DFT results

NbCu2Au15In2 [Pm, no. 6], (100) surface / RPBE / DFT (RPBE) adsorption energy for H*: 0.24 eV
Hg8Cd7PdO16 [C2/m, no. 12] / HSE06 hybrid DFT / magnetic moment: 0.00 Bohr magnetons per atom
Ba3IrO6 [P21/c, no. 14] / r2SCAN meta-GGA / crystallographic density Dx: 6.91 g/cm³ / cohesion energy: 5.25 eV per atom
NaB3O5 [Pna21, no. 33] / G0W0@r2SCAN / calculated G0W0 band gap: 9.76 eV
Cu16CdGa6ZrB8S32 [I-4, no. 82] / r2SCANh / calculated energy gap: 1.61 eV
Hf3TaVSi3N [P-31m, no. 162], (2-1-11) surface / r2SCAN meta-GGA / surface energy: 2.46 J m⁻²
Li2TeO4 [P4122, no. 91] / G0W0@r2SCAN (with r2SCAN's spin-orbit coupling added) / calculated direct QP gap (G₀W₀+SOC): 5.61 eV / calculated minimum direct gap minus fundamental gap from G0W0 with spin-orbit coupling: 0.02 eV
RbTaNb12O33 [Pmmm, no. 47] / r2SCAN meta-GGA / cell volume per atom: 15.3 Å^3/atom
K2W2O7 [P21/c, no. 14] / r2SCAN meta-GGA / shear modulus G: 32 GPa / Young's modulus (Y): 82 GPa
CsK(SH)(SeH) [P21/m, no. 11] / r2SCAN+rVV10 / E_f: -0.87 eV per atom
orthorhombic SrSnO3 [Pnma, no. 62], (100) surface / r2SCAN meta-GGA / surface energy: 1.42 J m⁻²
Ni3In2Sb [P3m1, no. 156], (0001) surface / the study of adsorption in HSE06+D4 (starting from r2SCAN's structures) / ΔE_H* (HSE06+D4): -0.50 eV / ΔE_S* (HSE06+D4): -1.10 eV / E_ads(H) − E_ads(S) (HSE06+D4): 0.60 eV